Computed values

cubic ordered In0.75Al0.25As (No. 215), N(i) center, ordered phase of the alloy; r2SCAN+rVV10; distance from the N atom to its nearest neighbour, Al (charge +1) 1.78 Å; distance from the N atom to its nearest neighbour, Al (charge 0) 1.80 Å; distance from the N atom to its nearest neighbour, Al (charge -1) 1.77 Å